Computed values

| Formula | System | Functional | Remark | Result |
|---|---|---|---|---|
| interstitial Si near the interface of SiO2 on Si3N4 | 2.3 Å into the amorphous Si3N4 from interface 1, bonded to 2 N at charge +2, bonded to 1 N + 3 Si at charge -2 | HSE06 | one site in one model; includes a wider rearrangement of the stack; the defect moves or rebonds away from this site; not converged with the cell's size; this method missed its lab check | thermodynamic charge-state transition energy (-1/-2) measured from the valence band top of amorphous Si<sub>3</sub>N<sub>4</sub> 3.04 eV; CTL (-1/-2) depth below the a-Si<sub>3</sub>N<sub>4</sub> CBM 1.40 eV; thermodynamic charge-state transition energy (-1/-2) measured from the valence band top of amorphous SiO<sub>2</sub> 5.46 eV; CTL (-1/-2) depth below the a-SiO<sub>2</sub> CBM 2.01 eV |
| an N vacancy near the interface of Si3N4 on the polar faces of Al0.25Ga0.75N | 5.9 Å into the Al0.25Ga0.75N from interface 2, the N face, (000-1), of Al0.25Ga0.75N against Si3N4, at a site bonded to 2 Al + 2 Ga | HSE06 | one site in one model; this method missed its lab check | thermodynamic charge-state transition energy (0/-1) measured from the valence band top of amorphous Si<sub>3</sub>N<sub>4</sub> 3.18 eV; CTL (0/-1) depth below the a-Si<sub>3</sub>N<sub>4</sub> CBM 1.26 eV |
| nitrogen vacancy (V_N) close to the interface between amorphous Al<sub>2</sub>O<sub>3</sub> and amorphous Si<sub>3</sub>N<sub>4</sub> | interface 2, depth 5.2 Å into a-Si<sub>3</sub>N<sub>4</sub>, 3 silicon neighbors | HSE06 | one site in one model; a metastable level; not converged with the cell's size; this method missed its lab check | thermodynamic charge-state transition energy (-2/-3) measured from the valence band top of amorphous Si<sub>3</sub>N<sub>4</sub> 2.16 eV; CTL (-2/-3) depth below the a-Si<sub>3</sub>N<sub>4</sub> CBM 2.28 eV; thermodynamic charge-state transition energy (-2/-3) measured from the valence band top of amorphous Al<sub>2</sub>O<sub>3</sub> 4.28 eV; CTL (-2/-3) depth below the a-Al<sub>2</sub>O<sub>3</sub> CBM 1.15 eV |